Simulation summary

r2SCAN predicts that Al₃Si (space group Pm-3m) has a Drude plasma energy (mean over directions) of 12.19 eV and a resistivity times mean free path, ρλ (mean over directions) of 5.049 10⁻¹⁶ Ω m². PBEsol predicts that HfTa₃P₂ (space group I4mm) (remark: doubtful: the cell is unstable against strain in DFT) has an elastic constant C11 of 217.3 GPa, an elastic constant C12 of 245.3 GPa, an elastic constant C13 of 135.9 GPa, an elastic constant C33 of 412.2 GPa and an elastic constant C44 of 82.89 GPa. PBEsol predicts that Rb₂CuBr₃Cl (space group Amm2) (lattice parameters set to Rb₂AgBr₃Cl values) has a largest spin moment on one atom of 0.408 μB. LDA predicts that Rb₂CdI₃Cl (space group Immm) has a volume of 37 Å³ per atom.